DFT results

orthorhombic ordered Mo₀.₇₅W₀.₂₅S₂ (space group No. 44), (010) biaxial strain, ε = +2%
functional: rev-vdW-DF2
energy relative to the unstrained structure: 11.55 meV/atom
average in-plane stress (tensile positive): 5.173 GPa